Computed values

ZrHfCN [I-4m2] by MACE-MPA-0 (machine-learned potential) -> bulk modulus B0 280 GPa
NiRhAl2 [P4/mmm, no. 123] by PBEsol+DMFT -> max. long-lived d moment (PM state) 0.074 Bohr magnetons, highest instantaneous on-site magnetic moment of the d electrons 1.102 Bohr magnetons, quasiparticle mass enhancement factor m*/mb 1.153